{"compound": "Y2CoAl4Ge2", "space_group": "I4/mmm", "system": "(001) surface, 9.7 Å film", "method": "vdW-DF-C09", "remark": "doubtful: it includes the strain energy of another functional's geometry", "surface energy [J m⁻²]": 1.31}
{"compound": "VW₈Mo₄(10-11) slab", "space_group": "R-3m", "system": "film thickness 11.4 Å", "method": "r2SCAN meta-GGA", "surface energy [J m⁻²]": 3.73}
{"compound": "ordered Mg₀.₅Zn₀.₅O(100) slab", "space_group": "P4/nmm", "system": "film thickness 9.0 Å", "method": "r2SCAN+rVV10", "surface energy [J m⁻²]": 2.28}
{"compound": "ZrNi₂Cu(100) slab", "space_group": "I4/mmm", "system": "film thickness 7.6 Å", "method": "HSE03+SOC", "remark": "doubtful: it includes the strain energy of another functional's geometry", "surface energy [J m⁻²]": 2.07}
{"compound": "LiCaBi(100) slab", "space_group": "Pnma", "system": "film thickness 11.5 Å", "method": "HSEsol", "remark": "doubtful: it includes the strain energy of another functional's geometry", "surface energy [J m⁻²]": 0.92}
{"compound": "MgCdSeTe(010) slab", "space_group": "Cc", "system": "film thickness 8.8 Å", "method": "DFT (PBEsol)", "surface energy [J m⁻²]": 0.33}
{"compound": "MgHg4STe4", "space_group": "I-4m2", "system": "(100) surface, 4.5 Å film", "method": "HSE06 hybrid DFT", "surface energy [J m⁻²]": 0.12}
{"compound": "IrCo2Al4", "space_group": "R-3m", "system": "(0001) surface, 19.4 Å film", "method": "PET-OMat-S (machine-learned potential)", "surface energy [J m⁻²]": 1.62}